Task: estimate the r²SCAN result for the hexagonal ScPdP (10-10) surface in No. 189 (5.7 Å film).
Answer: specific surface energy 1.8 J m-2

Task: estimate the r²SCAN result for the baddeleyite-type ScOF (010) surface (7.7 Å film).
Answer: specific surface energy 2.2 J m-2

Task: estimate the PBEsol result for the (110) surface of Mg4Ag5Sn in P4/mmm (7.2 Å film).
Answer: specific surface energy 0.8 J m-2

Q: What does r²SCAN give for the monoclinic InGaBP<sub>3</sub> (010) surface in No. 8 (5.5 Å film)?
A: The specific surface energy is 0.8 J m-2.

Task: estimate the PBEsol result for the monoclinic Ir<sub>2</sub>Co (100) surface in No. 12 (18.6 Å film).
Answer: specific surface energy 3.3 J m-2

Q: What does PBEsol give for the (110) surface of AgIn5 in P4/mmm (9.2 Å film)?
A: The specific surface energy is 0.5 J m-2.

Q: What does HSE06 give for the hexagonal Sr<sub>2</sub>NiCu (10-10) surface in No. 194 (10.8 Å film) (remark: doubtful: it includes the strain energy of another functional's geometry)?
A: The specific surface energy is 0.7 J m-2.

Q: What does HSE06 give for the (10-10) surface of Ca6NiAs2 in P-62m (6.8 Å film) (remark: doubtful: it includes the strain energy of another functional's geometry)?
A: The specific surface energy is 0.5 J m-2.

Q: What does PET-OMat-S (machine-learned potential) give for the (110) surface of Co3Zn in P4/mmm (8.9 Å film)?
A: The specific surface energy is 2.0 J m-2.

Q: What does HSE06 give for the orthorhombic BaPdZn<sub>2</sub> (001) surface in No. 63 (7.6 Å film) (remark: doubtful: it includes the strain energy of another functional's geometry)?
A: The specific surface energy is 0.7 J m-2.

Q: What does HSE06 give for the orthorhombic Co<sub>4</sub>PtNi (110) surface in No. 25 (4.1 Å film) (remark: doubtful: it includes the strain energy of another functional's geometry)?
A: The specific surface energy is 1.6 J m-2.

Task: estimate the r2SCAN+rVV10 result for the (110) surface of Ti2Ag5 in I4/mmm (4.1 Å film) (remark: doubtful: it includes the strain energy of another functional's geometry).
Answer: specific surface energy 1.6 J m-2

Q: What does SevenNet-l3i5 (machine-learned potential) give for the L21 ZrNi<sub>2</sub>Sn (110) surface (4.4 Å film)?
A: The specific surface energy is 1.1 J m-2.

Q: What does r2SCAN+D3(BJ)-ATM give for the cubic Al<sub>5</sub>S<sub>8</sub> (001) surface in No. 216 (9.8 Å film)?
A: The specific surface energy is 0.3 J m-2.

Q: What does PBEsol give for the (10-10) surface of BaAu5 in P6/mmm (12.0 Å film)?
A: The specific surface energy is 1.1 J m-2.

Task: estimate the r²SCAN result for the cubic Pd<sub>2</sub>AgSb (110) surface in No. 225 (11.4 Å film).
Answer: specific surface energy 0.9 J m-2

Q: What does PET-OMat-S (machine-learned potential) give for the (001) surface of Ir6NiGa5 in Immm (6.4 Å film)?
A: The specific surface energy is 1.3 J m-2.

Q: What does PBEsol give for the (0001) surface of Ta3Te4 in P63/m (8.9 Å film)?
A: The specific surface energy is 1.0 J m-2.

Q: What does HSE06 give for the (110) surface of CsBeCl3 in C2/m (20.9 Å film)?
A: The specific surface energy is 0.1 J m-2.

Task: estimate the r²SCAN result for the tetragonal Sc<sub>4</sub>WRu<sub>5</sub> (110) surface in No. 123 (4.4 Å film).
Answer: specific surface energy 2.1 J m-2

Task: estimate the PET-MAD-S 1.6 (machine-learned potential) result for the triclinic ordered MgPbSe<sub>1.5</sub>Te<sub>0.5</sub> (010) surface in No. 1 (8.3 Å film).
Answer: specific surface energy 0.3 J m-2

Task: estimate the PET-OMat-S (machine-learned potential) result for the (10-10) surface of ScPd4Ga2Al in R-3m (6.3 Å film).
Answer: specific surface energy 1.2 J m-2

Task: estimate the WC result for the trigonal Rb<sub>2</sub>AgCoCl<sub>6</sub> (10-10) surface in No. 164 (11.8 Å film).
Answer: specific surface energy 0.2 J m-2

Q: What does N12 give for the trigonal ordered In<sub>0.25</sub>Al<sub>0.75</sub>P<sub>0.25</sub>As<sub>0.75</sub> (11-20) surface in No. 156 (4.0 Å film) (remark: doubtful: it includes the strain energy of another functional's geometry)?
A: The specific surface energy is 0.5 J m-2.